| Compound | Space group | Case | Functional | Result |
|---|---|---|---|---|
| monoclinic Be3ZnSTeSe2(010) | Cm | film 11.4 angstroms in thickness | DFT (PBE) | electron affinity (EA) 4.14 eV |
| monoclinic InGa5PAs5 | Cm | neutral P-on-Ga antisite defect (site 2 of 5), 36-atom simulation cell | DFT (PBE) | mean outward relaxation of the nearest neighbours around the defect 0.021 Å; maximum change in position of a host atom 0.061 Å |
| CaMgO4 | P21/c | - | MACE-MPA-0 (machine-learned potential) | cell volume per atom 11.6 A^3/atom |
| trigonal GaAlNAs | P3m1 | - | DFT-LDA | DOS within ~0.2 eV of EF 0.096 states/eV per atom |